B2 CoSi, Au substituting for Co (AuCo), substitution level 1/16 | WC | electronic density of states near the Fermi level (within about 0.4 eV) 0.706 states/eV per atom | spin polarization ratio near the Fermi energy -29.94 % | M_tot per cell 6.197 μ_B | largest on-site spin moment 0.480 μ_B
HfVS2Se2 (Cm), neutral Hf self-interstitial (Hf_i), simulation box of 36 atoms | rVV10 | electronic density of states near the Fermi level (within about 0.4 eV) 0.466 states/eV per atom | spin polarization ratio near the Fermi energy 76.99 % | M_tot per cell 9.998 μ_B | largest on-site spin moment 1.616 μ_B
Y3Au2Al3 (P-62m), Pt substituting for Au (PtAu), 25% Pt-doped | r2SCAN-L | electronic density of states near the Fermi level (within about 0.4 eV) 0.645 states/eV per atom
TaAlCo2Cu2 (Imm2) | SCAN | electronic density of states near the Fermi level (within about 0.4 eV) 0.645 states/eV per atom
MoMnFeAl (F-43m), Cd substituting for Mn (CdMn), substitution level 1/8 | DFT-r2SCAN | electronic density of states near the Fermi level (within about 0.4 eV) 0.358 states/eV per atom
CrAg3Se4 (P-43m), Cd substituting for Ag (CdAg), 16.7% Cd-doped | DFT (LDA) | electronic density of states near the Fermi level (within about 0.4 eV) 0.345 states/eV per atom | spin polarization ratio near the Fermi energy 68.81 % | M_tot per cell 3.03 μ_B | largest on-site spin moment 1.738 μ_B
MgCu2SnSe4 (P-42m), I substituting for Se (ISe), 3.12% I-doped | optPBE-vdW | electronic density of states near the Fermi level (within about 0.4 eV) 0.133 states/eV per atom
Ta3Si5C8 (Pm), neutral Si vacancy (site 4 of 5), 32-atom cell | DFT-r2SCAN | electronic density of states near the Fermi level (within about 0.4 eV) 0.225 states/eV per atom
Sc4PdZnAl2 (R-3m), neutral Zn vacancy, 32-atom cell | DFT-HSE06 | electronic density of states near the Fermi level (within about 0.4 eV) 0.449 states/eV per atom
TiVW4N6 (Pm), S substituting for N (S_N) (site 4 of 6), substitution level 1/12 | r2SCAN+rVV10 | electronic density of states near the Fermi level (within about 0.4 eV) 0.445 states/eV per atom
Nb2Fe3Al (P63/mmc) | optB88-vdW | electronic density of states near the Fermi level (within about 0.4 eV) 0.984 states/eV per atom | spin polarization ratio near the Fermi energy 18.30 % | largest on-site spin moment 1.615 μ_B
La5Ir2O12 (C2/m), Ru substituting for Ir (RuIr), substitution level 1/4 | DFT-r2SCAN | electronic density of states near the Fermi level (within about 0.4 eV) 0.173 states/eV per atom | spin polarization ratio near the Fermi energy -18.70 % | M_tot per cell 0.991 μ_B | largest on-site spin moment 1.165 μ_B
PtTa2Se6, neutral Ta-site vacancy (VTa) in a sheet, simulation box of 27 atoms | DFT-r2SCAN | electronic density of states near the Fermi level (within about 0.4 eV) 0.197 states/eV per atom
MgAg3In3 (R-3) | optPBE-vdW | electronic density of states near the Fermi level (within about 0.4 eV) 0.270 states/eV per atom
BaScO3 (Pm-3m), Sn substituting for Sc (SnSc), substitution level 1/8 | SG4 | electronic density of states near the Fermi level (within about 0.4 eV) 0.906 states/eV per atom
SrAu3Si2 (C2/m) | r2SCAN+D3(BJ)-ATM+SOC | electronic density of states near the Fermi level (within about 0.4 eV) 0.355 states/eV per atom
Ca2PtAu (Fm-3m) | DFT-r2SCAN | electronic density of states near the Fermi level (within about 0.4 eV) 0.448 states/eV per atom
SrCa2Ag9 (C2/m), neutral Ca-on-Ag antisite (CaAg) (site 1 of 3), simulation box of 36 atoms | optB88-vdW | electronic density of states near the Fermi level (within about 0.4 eV) 0.450 states/eV per atom
Zn2Ga (I4/mmm) | DFT-HSE06 | electronic density of states near the Fermi level (within about 0.4 eV) 0.210 states/eV per atom
Cu4Al (P213), Hg substituting for Al (HgAl), substitution level 1/8 | DFT-PBEsol | electronic density of states near the Fermi level (within about 0.4 eV) 0.311 states/eV per atom
Hf3C2Sb (P63/mmc), neutral Hf interstitial, 36-atom cell | DFT-r2SCAN | electronic density of states near the Fermi level (within about 0.4 eV) 0.332 states/eV per atom
La3Pt4Ge4 (Immm), neutral Pt self-interstitial (Pt_i), simulation box of 33 atoms | optPBE-vdW | electronic density of states near the Fermi level (within about 0.4 eV) 0.584 states/eV per atom
MgScAu2Si2 (Amm2), Sn substituting for Si, 1 in 8 | DFT-HSE06 | electronic density of states near the Fermi level (within about 0.4 eV) 0.250 states/eV per atom
NbPdGe (P-62m), neutral Pd-on-Ge antisite (PdGe) (next to 3 Nb and 6 Pd), simulation box of 27 atoms | DFT-PBEsol | electronic density of states near the Fermi level (within about 0.4 eV) 0.655 states/eV per atom